Calculated properties

Q: What does PET-OMat-S (machine-learned potential) give for trigonal Mn₃Fe₂Pd [No. 156] (remark: not the ground state)?
A: The elastic constant C44 is 83.69 GPa, the Poisson's ratio (Hill average) is 0.204, the longitudinal speed of sound in a polycrystal is 5.370 km/s, the transverse speed of sound in a polycrystal is 3.273 km/s and the elastic Debye temperature is 474.7 K.

Task: estimate the PBEsol result for cubic perovskite BaNpO₃.
Answer: volume 17 Å³/atom

Q: What does optB88-vdW give for Pb2AlNbO6 [Fm-3m] (remark: doubtful)?
A: The mean electron effective mass is 0.59 m_e.

Q: What does HSE06 give for orthorhombic SnIn₂GeP₄ [No. 42]?
A: The theoretical band gap is 0.0 eV.